Formula; Space group; System; Theory; Remark; Conduction-band effective mass [m₀]
Mg4Zn3CdSe8; C2, monoclinic; -; DFT-LDA; -; 0.14
NaAlSiSe4; I-4; on the lattice of AgAlSiSe4; HSE06 hybrid DFT; -; 0.66
Hg2GeTe4; I-42m, tetragonal; -; PBEsol+D3(BJ); -; 0.07
BN (boron nitride); P-6m2, hexagonal; -; DFT-LDA; doubtful: the k-points may have missed a band edge, or a crossing of bands; 0.85
SiH3Cl (chlorosilane); Cmc21, orthorhombic; at 1 gigapascals; r2SCAN+D3(BJ); doubtful; 0.97
C4F6; R-3m, rhombohedral; at 3 gigapascals; rVV10; doubtful; 3.64
C26H26I2N2S3; P-1, triclinic; -; r2SCAN+D3(BJ); -; 1.68
Mg2C3; Pnnm; at 12 GPa; DFT (PBEsol); -; 0.44